First-principles data

Ti₄Mn [I4/m] | r2SCAN | colour CIELAB (L*): 79 | colour CIELAB (a*): 0.00 | colour CIELAB (b*): -3 | colour CIELAB (C*): 3